{"formula": "ScTiNi", "sg": "P-62m", "case": "point defect Nb_{Sc}, substitution level 1/9", "xc": "r²SCAN+SOC", "remark": "doubtful: it includes the strain energy of another functional's geometry", "energy of substitution [eV]": 0.94}